Computed values

Crystal  Symmetry  System  Functional  Remark  Energy of substitution [eV]
ZnAgSc4  P4/mmm  Al substituting for Zn, substituted fraction x = 1/4  DFT-HSE06  -  -0.27
LaSbP2  Cm  Ba substituting for La, substituted fraction x = 1/9  DFT-HSE06  doubtful: it includes the strain energy of another functional's geometry  1.99
Au5Pd5Sr2  Pmmm  Ca substituting for Sr (next to 6 Au and 12 Pd), substituted fraction x = 1/4  DFT-HSE06  doubtful: it includes the strain energy of another functional's geometry  0.27
NiPt2Y3  P21/m  Sr substituting for Y (next to 1 Ni and 6 Pt), substituted fraction x = 1/12  BEEF-vdW  doubtful: it includes the strain energy of another functional's geometry  1.16
monoclinic CaGe2O5  -  vanadium substituting for Ca, substituted fraction x = 1/4  DFT (LDA)  doubtful: it includes the strain energy of another functional's geometry  4.57
Ga4InP2Sb3  Cm  Si substituting for Ga (next to 1 P and 3 Sb), substituted fraction x = 1/12  DFT-r2SCAN  -  1.47
AgCu6In  P-6m2  Pd substituting for Cu (site 1 of 2), 1 in 18  DFT-PBEsol  doubtful  -0.54
SnAg2MgSe4  I-4  Pb substituting for Ag (site 2 of 2), substituted fraction x = 1/8  DFT-HSE06  doubtful: it includes the strain energy of another functional's geometry  0.98
Ag2GeSeTe2  Cm  B substituting for Ge, substituted fraction x = 1/6  PET-OMAD-S (machine-learned potential)  -  0.97
stannite Cu2CdSnS4  I-42m  Hg substituting for Cu, 1 in 8  AM05  doubtful: it includes the strain energy of another functional's geometry  1.06
CuAu3Mg4  R-3m  Pd substituting for Au (14-fold site), substituted fraction x = 1/12  DFT-HSE06  -  -0.57
Ru2YLaSi2  P4mm  Gd substituting for Y, substituted fraction x = 1/4  DFT-PBEsol  -  0.05